Computed values

SSeSn, atomically thin sheet, same cell size and shape as PtSSe / HSEsol / EA 4.9 eV
monoclinic CoGe4Ni2Ru (Pm, #6), -1.2% axial strain in the [010] direction / SevenNet-0 (machine-learned potential) (remark: doubtful: it relaxed to a cell whose proportions differ from the given one's by over 8%) / E(ε) − E(0) 0.087 meV atom⁻¹ / uniaxial stress (tension positive) -0.165 GPa
rhombohedral CrCuFe2Ti4 (R3m, #160) / SevenNet-0 (machine-learned potential) / elastic constant C44 35.49 GPa
cubic PbZrO3 (Pm-3m) / PBE (remark: doubtful: it includes the strain energy of another functional's geometry) / formation energy -2.4 eV/atom